- Ga1 P1 Si2 (I-42d): r²SCAN elastic constant C44 75.38 GPa, Poisson's ratio (Hill average) 0.208, Vickers hardness (empirical estimate) 9.398 GPa, longitudinal speed of sound in a polycrystal 7.199 km/s, transverse speed of sound in a polycrystal 4.369 km/s, elastic Debye temperature 529.8 K
- ordered InP₀.₅As₀.₂₅Sb₀.₂₅ (P3m1): PBEsol elastic constant C44 21.05 GPa, Poisson's ratio (Hill average) 0.307, Vickers hardness (empirical estimate) 3.730 GPa, longitudinal speed of sound in a polycrystal 4.098 km/s, transverse speed of sound in a polycrystal 2.164 km/s, elastic Debye temperature 236.5 K